[r²SCAN] Y2RhPd in P4/mmm, Li-for-Pd substitution (Li_{Pd}), substitution level 1/8: unit-cell edge length a = 3.449 Å, cell length c = 6.999 Å, mean dopant-site bond length (CN = 8) = 3.084 Å, per-atom volume change ΔV/V_0 = 0.647 %
[HSE06] In3AlAs4 in P3m1, (11-20) surface, 10.5 Å film: calculated band gap E_g = 1.6 eV